Calculated properties

GaAl2AsSb2(010) slab [Imm2, orthorhombic], 19.1 Å film
functional: rSCAN
EA: 4.3 eV